Simulation summary

hybrid DFT (HSE06) gives a Mg–Cd defect pair (Mg_Ga–Cd_Ga) in hexagonal gallium nitride (charge 0, spin 1, about Cs symmetry, nucleus: Cd with 4 N at 2.12 to 2.21 Å, part of the defect, 2.21 Å from the atom with the most spin) (remark: the isotropic part lacks core polarization) a ¹¹¹Cd isotropic hyperfine coupling constant of 461 MHz and a b(¹¹¹Cd) [A∥ = a + 2b] of 22.4 MHz.